Calculations on the (001) surface of orthorhombic BaI2 (Pnma) (5.4 Å film) with rSCAN yield a valence band maximum below the vacuum level of 7.08 eV.
Calculations on the orthorhombic tantalum tungsten silicide Ta2WSi6 (001) surface (C222) (19.6 Å film) with AM05 (remark: doubtful: it includes the strain energy of another functional's geometry) yield a surface energy σ of 2.59 J m⁻².
Calculations on Nb2W2S6TeSe (Pm) with PBE+D3(BJ) yield an average bond length from Te to its 3 closest atoms of 2.735 Å and an average bond length from Se to its 3 closest atoms of 2.554 Å.
Calculations on sulfur on the fluorine site in tetragonal FH2In (P4/mmm) (1 in 8) with SevenNet-l3i5 (machine-learned potential) yield a substitution energy of 4.25 eV.
With DFT-PBE, we obtain for the beta-Cu2HgI4 (101) surface (11.1 Å film) a conduction band minimum below the vacuum level of 4.32 eV.
Calculations on a nanosheet of monoclinic ordered MoS1.5Se0.5 (Cm) (1 layer) with rev-vdW-DF2 (remark: doubtful) yield a valence band maximum below the vacuum level of 5.76 eV.
Calculations on B1 InN with DFT-r2SCAN yield a lattice constant a of 4.662 Å, a ρ of 8.446 g/cm^3, an average nearest-neighbour interatomic distance of 2.331 Å and an average bond length from In to its 6 closest atoms of 2.331 Å. As measured, InN (wurtzite, P63mc) has a density of 6.88 g/cm³ (300 K).
Calculations on the neutral aluminum self-interstitial in tetragonal Ba-Al compound BaAl4 (I4/mmm) (25-atom cell, Ba-rich) with DFT-PBE (remark: doubtful: it includes the strain energy of another functional's geometry) yield a formation energy E_f of 3.32 eV.